DFT results

Task: estimate the r2SCAN+rVV10 result for LiGeSbSe₃ (P2₁, #4).
Answer: bulk modulus K 27 GPa

Q: What does r2SCAN+rVV10 give for RuGa₃ (P4₂/mnm, #136)?
A: The bulk modulus K is 127 GPa.

Task: estimate the DFT (r2SCAN) result for Rb₂In₂B₂P₄O₁₆(OH)₂ (P-1, #2).
Answer: bulk modulus K 63 GPa

Task: estimate the r2SCAN+D4 result for PrIrCl (R-3m, #166).
Answer: bulk modulus K 44 GPa